DFT results

Formula; Symmetry; Case; Method; Remark; Result
TaNbAs2; Imm2; -; GGA-PBEsol; -; "lattice constant a 3.426 Å; lattice constant b 3.445 Å; lattice constant c 11.60 Å; density 10.28 g/cm³; mean distance to the nearest neighbour 2.599 Å; shortest distance between two atoms 2.597 Å"
Be2Zn3Se2Te3; Cm; -; revPBE; -; hole mass (harmonic mean over directions) 0.288 m_e
monoclinic KAgSb2S4 (100) surface; C2; t_film = 6.8 Å; PBE+D3; doubtful: it includes the strain energy of another functional's geometry; surface energy 0.2 J/m2
beta-silicon nitride; -; carbon substituting for nitrogen (site 1 of 2), 1 of 16 replaced; GGA-PBEsol; -; "net spin moment of the cell 1 μB; largest spin moment on one atom 0.378 μB"